## SrPdTe (P63/mmc, No. 194), I dopant on a Te site (I_Te), 1 out of 18
HSE results
calculated widest gap near the Fermi level: 0.380 eV
calculated gap between filled and empty levels: 0.000 eV

## BaSrGa4O8 (Imm2), neutral O vacancy (site 1 of 3), 28-atom cell
HSE results
calculated widest gap near the Fermi level: 4.094 eV
calculated gap between filled and empty levels: 4.094 eV

## La3LuO6 (R-3, No. 148), Se dopant on an O site (Se_O) (site 1 of 2), 1 out of 24
HISS results
calculated widest gap near the Fermi level: 5.065 eV
calculated gap between filled and empty levels: 5.065 eV

## HgZn2Se3 (Cc, No. 9), Bi dopant on a Hg site (Bi_Hg), 1 out of 6
HSE results
calculated widest gap near the Fermi level: 1.412 eV
calculated gap between filled and empty levels: 0.000 eV

## K4Cu2AsSb (Amm2, No. 38), neutral native K interstitial (K_i), simulation box of 32 atoms
GGA-PBEsol results
calculated widest gap near the Fermi level: 0.835 eV
calculated gap between filled and empty levels: 0.000 eV

## Rb2CaZnF6 (Fm-3m, No. 225), neutral vacancy on the F sublattice (V_F), simulation box of 40 atoms
MS1 results
calculated widest gap near the Fermi level: 3.802 eV
calculated gap between filled and empty levels: 1.167 eV

## GaNbO4 (I-4), Mo substituting for Nb, 1 in 4
HSE results
calculated widest gap near the Fermi level: 3.189 eV
calculated gap between filled and empty levels: 2.680 eV
net spin moment of the cell: 1 μB
largest spin moment on one atom: 0.741 μB

## GaAl3P2As2 (P3m1), neutral Al-on-P antisite (next to 4 Al), 32-atom cell
HSE results
calculated widest gap near the Fermi level: 0.731 eV
calculated gap between filled and empty levels: 0.000 eV

## Y2H2ClI3 (P3m1, No. 156)
HSE06+D3(BJ) results
calculated widest gap near the Fermi level: 3.927 eV
calculated gap between filled and empty levels: 3.927 eV

## Sb6Se2Te7 (Cm, No. 8)
HSE06+D3(BJ) results
calculated widest gap near the Fermi level: 0.470 eV
calculated gap between filled and empty levels: 0.470 eV

## MgScCrS4 (Imma), Ti substituting for Sc, 1 in 4
HSE results
remark: doubtful
calculated widest gap near the Fermi level: 1.648 eV

## half-Heusler TiIrAs (F-43m)
r2SCAN+D3(BJ)-ATM results
calculated widest gap near the Fermi level: 1.182 eV
calculated gap between filled and empty levels: 1.182 eV